DFT results

ZrSnSe₂Te₂ in P3̄m1
functional: DFT-LDA
remark: doubtful: it includes the strain energy of another functional's geometry
formation enthalpy: -0.7 eV/atom

MgZn₅S₅Se in P3m1
functional: SevenNet-l3i5 (machine-learned potential)
formation enthalpy: -0.9 eV/atom

VFeCo₆ in P6̄m2
functional: r2SCAN-L
remark: doubtful: it includes the strain energy of another functional's geometry
formation enthalpy: 0.0 eV/atom

ScTaRu in Pmmm
functional: r2SCAN-L
formation enthalpy: -0.3 eV/atom